Computed values

Compound & Symmetry & System & experiment & Functional & Remark & Resistivity ρ at 300 K [uOhm cm] \\
\hline
NbN & P-62m, #189 & - & NbN (δ, cubic, B1 (rock-salt), Fm-3m): resistivity = 60 μΩ cm & PBEsol & - & 15.8 \\
AlB2-type MgB2 & - & +1.6% [0001] uniaxial strain & unstrained MgB2 (AlB2 type, P6/mmm): resistivity = 8 μΩ cm (273 K) & PBEsol & doubtful & 6.3 \\
Cu3Pt & Pm-3m, #221 & at 12 GPa & Cu3Pt (ordered L1_2, Pm-3m) at ambient pressure: resistivity = 2.7 μΩ cm (298 K, phonon part only, residual resistivity subtracted) & r²SCAN & doubtful & 2.7 \\
D022 Al3Ti & - & +1% [110] uniaxial strain & Al3Ti (I4/mmm): resistivity = 20 μΩ cm (film, approximate value) & PBEsol & - & 10.5 \\
tetragonal HfH2 & - & (001) biaxial strain, ε = +0.8% & - & r²SCAN & - & 12.2 \\
gamma-TiAl & P4/mmm & +2% uniaxial strain along [110] & unstrained TiAl (phase not stated): resistivity = 48.5 μΩ cm (fused sample) & PBEsol & - & 20.2 \\
AlB2-type VB2 & P6/mmm, #191 & at 5 GPa & VB2 (P6/mmm) at ambient pressure: resistivity = 16 μΩ cm & PBEsol & - & 7.0 \\
hexagonal TiB2 & - & +1.2% [1-100] uniaxial strain & unstrained TiB2 (P6/mmm): resistivity = 6.7 μΩ cm (single crystal, 298 K, 16.5 and 90 deg orientation to growth axis) & PBEsol & - & 6.7 \\
WTiN2 & P-6m2, #187 & - & - & r²SCAN & doubtful & 30.2 \\
Nb2TaCN2 & P-6m2, #187 & - & - & PBEsol & - & 17.7 \\
Pt & Fm-3m, #225 & (001) biaxial strain, ε = -1.2% & unstrained Pt (Fm-3m): resistivity = 10.5 μΩ cm (bulk value) & r²SCAN & - & 9.8 \\
γ-VH2 & - & (001) biaxial strain, ε = -1.5% & - & r²SCAN & - & 13.8 \\
D022 Al3Ta & - & at 9 GPa & Al3Ta (I4/mmm) at ambient pressure: resistivity = 141.9 μΩ cm & r²SCAN & doubtful & 17.8 \\
Ti3CN2 & I4/mmm, #139 & - & - & PBEsol & - & 14.6 \\
Pd5Sr & P6/mmm, #191 & - & - & PBEsol & - & 18.8 \\
CsCl-type PdCa & Pm-3m, #221 & - & - & r²SCAN & - & 7.0 \\